Calculations on monoclinic InSbSe in Cm with r2SCAN+rVV10 yield an rms vibrational amplitude of indium along a single axis at T = 0 K of 0.044 Å, an rms vibrational amplitude of antimony along a single axis at T = 0 K of 0.047 Å and an rms vibrational amplitude of selenium along a single axis at T = 0 K of 0.046 Å.
Calculations on rhombohedral zinc manganese telluride ZnMnTe₂ in R3m with r2SCAN+rVV10 yield an rms vibrational amplitude of zinc along a single axis at T = 0 K of 0.051 Å, an rms vibrational amplitude of manganese along a single axis at T = 0 K of 0.053 Å and an rms vibrational amplitude of tellurium along a single axis at T = 0 K of 0.042 Å.
Calculations on orthorhombic Ga₂Se₂S in Imm2 with r2SCAN+rVV10 yield an rms vibrational amplitude of gallium along a single axis at T = 0 K of 0.045 Å, an rms vibrational amplitude of selenium along a single axis at T = 0 K of 0.043 Å and an rms vibrational amplitude of sulfur along a single axis at T = 0 K of 0.057 Å.
With DFT (r2SCAN), we obtain for trigonal BiMgIO₆ in P312 an rms vibrational amplitude of bismuth along a single axis at T = 0 K of 0.032 Å, an rms vibrational amplitude of magnesium along a single axis at T = 0 K of 0.050 Å, an rms vibrational amplitude of iodine along a single axis at T = 0 K of 0.029 Å and an rms vibrational amplitude of oxygen along a single axis at T = 0 K of 0.057 Å.
Calculations on orthorhombic Cu₂CdSiTe₂S₂ in Fmm2 with DFT (r2SCAN) yield an rms vibrational amplitude of copper along a single axis at T = 0 K of 0.055 Å, an rms vibrational amplitude of cadmium along a single axis at T = 0 K of 0.048 Å, an rms vibrational amplitude of silicon along a single axis at T = 0 K of 0.049 Å, an rms vibrational amplitude of tellurium along a single axis at T = 0 K of 0.039 Å and an rms vibrational amplitude of sulfur along a single axis at T = 0 K of 0.052 Å.
Calculations on monoclinic lithium titanium oxide Li₂Ti₆O₁₃ in C2/m with DFT (r2SCAN) yield an rms vibrational amplitude of lithium along a single axis at T = 0 K of 0.097 Å, an rms vibrational amplitude of titanium along a single axis at T = 0 K of 0.039 Å and an rms vibrational amplitude of oxygen along a single axis at T = 0 K of 0.057 Å.
Calculations on spinel Cu₂GeO₄ in I4₁/amd with DFT (r2SCAN) yield an rms vibrational amplitude of copper along a single axis at T = 0 K of 0.041 Å, an rms vibrational amplitude of germanium along a single axis at T = 0 K of 0.035 Å and an rms vibrational amplitude of oxygen along a single axis at T = 0 K of 0.056 Å.
Calculations on orthorhombic In₃SbS₂ in Pmn2₁ with r2SCAN+rVV10 yield an rms vibrational amplitude of indium along a single axis at T = 0 K of 0.047 Å, an rms vibrational amplitude of antimony along a single axis at T = 0 K of 0.039 Å and an rms vibrational amplitude of sulfur along a single axis at T = 0 K of 0.062 Å.
With DFT (r2SCAN), we obtain for HgZn2O3 in Fdd2 an rms vibrational amplitude of mercury along a single axis at T = 0 K of 0.043 Å, an rms vibrational amplitude of zinc along a single axis at T = 0 K of 0.045 Å and an rms vibrational amplitude of oxygen along a single axis at T = 0 K of 0.057 Å.
Calculations on orthorhombic calcium manganese aluminum selenide Ca₂MnAlSe₅ in Cmc2₁ with DFT (r2SCAN) yield an rms vibrational amplitude of calcium along a single axis at T = 0 K of 0.057 Å, an rms vibrational amplitude of manganese along a single axis at T = 0 K of 0.050 Å, an rms vibrational amplitude of aluminum along a single axis at T = 0 K of 0.054 Å and an rms vibrational amplitude of selenium along a single axis at T = 0 K of 0.047 Å.
With r2SCAN+U, we obtain for triclinic chromium tungsten fluoride Cr₂WF₈ in P1̄ an rms vibrational amplitude of chromium along a single axis at T = 0 K of 0.045 Å, an rms vibrational amplitude of tungsten along a single axis at T = 0 K of 0.032 Å and an rms vibrational amplitude of fluorine along a single axis at T = 0 K of 0.067 Å.
Calculations on MnMoSe4 in P-6m2 with r2SCAN+rVV10 yield an rms vibrational amplitude of manganese along a single axis at T = 0 K of 0.043 Å, an rms vibrational amplitude of molybdenum along a single axis at T = 0 K of 0.033 Å and an rms vibrational amplitude of selenium along a single axis at T = 0 K of 0.040 Å.
With r2SCAN+rVV10, we obtain for rhombohedral HfP₂Se₆ in R3 an rms vibrational amplitude of hafnium along a single axis at T = 0 K of 0.035 Å, an rms vibrational amplitude of phosphorus along a single axis at T = 0 K of 0.047 Å and an rms vibrational amplitude of selenium along a single axis at T = 0 K of 0.047 Å.
Calculations on Bi4Ir6O19 in I23 with DFT (r2SCAN) yield an rms vibrational amplitude of bismuth along a single axis at T = 0 K of 0.041 Å, an rms vibrational amplitude of iridium along a single axis at T = 0 K of 0.025 Å and an rms vibrational amplitude of oxygen along a single axis at T = 0 K of 0.055 Å.
Calculations on tetragonal silver aluminum tin telluride AgAlSnTe₄ in I4̄ with r2SCAN+rVV10 yield an rms vibrational amplitude of silver along a single axis at T = 0 K of 0.052 Å, an rms vibrational amplitude of aluminum along a single axis at T = 0 K of 0.057 Å, an rms vibrational amplitude of tin along a single axis at T = 0 K of 0.041 Å and an rms vibrational amplitude of tellurium along a single axis at T = 0 K of 0.043 Å.
Calculations on orthorhombic Ga₅As₃Se₃ in Pmm2 with r2SCAN+rVV10 yield an rms vibrational amplitude of gallium along a single axis at T = 0 K of 0.044 Å, an rms vibrational amplitude of arsenic along a single axis at T = 0 K of 0.040 Å and an rms vibrational amplitude of selenium along a single axis at T = 0 K of 0.045 Å.
With r2SCAN+rVV10, we obtain for triclinic BaAg₂GeSe₃S in P1 an rms vibrational amplitude of silver along a single axis at T = 0 K of 0.055 Å, an rms vibrational amplitude of barium along a single axis at T = 0 K of 0.043 Å, an rms vibrational amplitude of germanium along a single axis at T = 0 K of 0.042 Å, an rms vibrational amplitude of selenium along a single axis at T = 0 K of 0.046 Å and an rms vibrational amplitude of sulfur along a single axis at T = 0 K of 0.056 Å.
With DFT (r2SCAN), we obtain for Mg2RhIrO8 in Cmmm an rms vibrational amplitude of magnesium along a single axis at T = 0 K of 0.050 Å, an rms vibrational amplitude of rhodium along a single axis at T = 0 K of 0.030 Å, an rms vibrational amplitude of iridium along a single axis at T = 0 K of 0.025 Å and an rms vibrational amplitude of oxygen along a single axis at T = 0 K of 0.054 Å.
Calculations on FeSi-type RuSi with DFT (r2SCAN) yield an rms vibrational amplitude of ruthenium along a single axis at T = 0 K of 0.030 Å and an rms vibrational amplitude of silicon along a single axis at T = 0 K of 0.045 Å.
With DFT (r2SCAN), we obtain for Ag5AuF8 in I-4 an rms vibrational amplitude of silver along a single axis at T = 0 K of 0.053 Å, an rms vibrational amplitude of gold along a single axis at T = 0 K of 0.037 Å and an rms vibrational amplitude of fluorine along a single axis at T = 0 K of 0.073 Å.
With DFT (r2SCAN), we obtain for trigonal LaRhSbO₆ in P312 an rms vibrational amplitude of lanthanum along a single axis at T = 0 K of 0.035 Å, an rms vibrational amplitude of rhodium along a single axis at T = 0 K of 0.031 Å, an rms vibrational amplitude of antimony along a single axis at T = 0 K of 0.030 Å and an rms vibrational amplitude of oxygen along a single axis at T = 0 K of 0.057 Å.
With r2SCAN+rVV10, we obtain for monoclinic Ag₂TeSeS₂ in Cc an rms vibrational amplitude of silver along a single axis at T = 0 K of 0.057 Å, an rms vibrational amplitude of tellurium along a single axis at T = 0 K of 0.042 Å, an rms vibrational amplitude of selenium along a single axis at T = 0 K of 0.048 Å and an rms vibrational amplitude of sulfur along a single axis at T = 0 K of 0.059 Å.
With r2SCAN+rVV10, we obtain for triclinic ZnIn₂Te₃S in P1 an rms vibrational amplitude of zinc along a single axis at T = 0 K of 0.051 Å, an rms vibrational amplitude of indium along a single axis at T = 0 K of 0.043 Å, an rms vibrational amplitude of tellurium along a single axis at T = 0 K of 0.042 Å and an rms vibrational amplitude of sulfur along a single axis at T = 0 K of 0.055 Å.
With DFT (r2SCAN), we obtain for rhombohedral calcium bismuth palladium oxide CaBi₂PdO₆ in R3 an rms vibrational amplitude of calcium along a single axis at T = 0 K of 0.045 Å, an rms vibrational amplitude of bismuth along a single axis at T = 0 K of 0.033 Å, an rms vibrational amplitude of palladium along a single axis at T = 0 K of 0.031 Å and an rms vibrational amplitude of oxygen along a single axis at T = 0 K of 0.060 Å.
With r2SCAN+rVV10, we obtain for monoclinic BaAg₂GeSe₂S₂ in C2 an rms vibrational amplitude of silver along a single axis at T = 0 K of 0.055 Å, an rms vibrational amplitude of barium along a single axis at T = 0 K of 0.042 Å, an rms vibrational amplitude of germanium along a single axis at T = 0 K of 0.042 Å, an rms vibrational amplitude of selenium along a single axis at T = 0 K of 0.046 Å and an rms vibrational amplitude of sulfur along a single axis at T = 0 K of 0.056 Å.
Calculations on rhombohedral CdInSbSe in R3m with r2SCAN+rVV10 yield an rms vibrational amplitude of cadmium along a single axis at T = 0 K of 0.048 Å, an rms vibrational amplitude of indium along a single axis at T = 0 K of 0.045 Å, an rms vibrational amplitude of antimony along a single axis at T = 0 K of 0.042 Å and an rms vibrational amplitude of selenium along a single axis at T = 0 K of 0.046 Å.
Calculations on triclinic MgAl₂Te₃Se in P1 with r2SCAN+rVV10 yield an rms vibrational amplitude of magnesium along a single axis at T = 0 K of 0.063 Å, an rms vibrational amplitude of aluminum along a single axis at T = 0 K of 0.055 Å, an rms vibrational amplitude of tellurium along a single axis at T = 0 K of 0.042 Å and an rms vibrational amplitude of selenium along a single axis at T = 0 K of 0.047 Å.
Calculations on tetragonal gallium aluminum antimonide Ga₂AlSb₃ in I4̄m2 with r2SCAN+rVV10 yield an rms vibrational amplitude of gallium along a single axis at T = 0 K of 0.045 Å, an rms vibrational amplitude of aluminum along a single axis at T = 0 K of 0.054 Å and an rms vibrational amplitude of antimony along a single axis at T = 0 K of 0.039 Å.
With r2SCAN+rVV10, we obtain for monoclinic InSiTe₃ in C2/m an rms vibrational amplitude of indium along a single axis at T = 0 K of 0.045 Å, an rms vibrational amplitude of silicon along a single axis at T = 0 K of 0.051 Å and an rms vibrational amplitude of tellurium along a single axis at T = 0 K of 0.042 Å.
With r2SCAN+U, we obtain for triclinic magnesium nickel tungsten oxide MgNiW₂O₈ in P1 an rms vibrational amplitude of magnesium along a single axis at T = 0 K of 0.050 Å, an rms vibrational amplitude of nickel along a single axis at T = 0 K of 0.040 Å, an rms vibrational amplitude of tungsten along a single axis at T = 0 K of 0.027 Å and an rms vibrational amplitude of oxygen along a single axis at T = 0 K of 0.054 Å.
With r2SCAN+U, we obtain for monoclinic NiP₂O₇ in P2₁ an rms vibrational amplitude of nickel along a single axis at T = 0 K of 0.034 Å, an rms vibrational amplitude of phosphorus along a single axis at T = 0 K of 0.039 Å and an rms vibrational amplitude of oxygen along a single axis at T = 0 K of 0.056 Å.
With DFT (r2SCAN), we obtain for monoclinic Cu₂CdSiSe₃S in Cm an rms vibrational amplitude of copper along a single axis at T = 0 K of 0.055 Å, an rms vibrational amplitude of cadmium along a single axis at T = 0 K of 0.046 Å, an rms vibrational amplitude of silicon along a single axis at T = 0 K of 0.048 Å, an rms vibrational amplitude of selenium along a single axis at T = 0 K of 0.043 Å and an rms vibrational amplitude of sulfur along a single axis at T = 0 K of 0.051 Å.